1. orthorhombic As2O3 (#33): r2SCAN meta-GGA density 3.88 g/cm³, energy above competing phases 27 meV/atom, cohesive energy 4.09 eV/atom; vs experimental value: As2O3 (phase not stated): cohesive energy = 4.16 eV per atom (heats of formation); As2O3 (phase not stated): density = 3.865 g/cm³ (289 K, specific gravity 60/60 F)
2. hexagonal KMo3Se3 (#176): DFT (PBE) energy of formation -0.72 eV/atom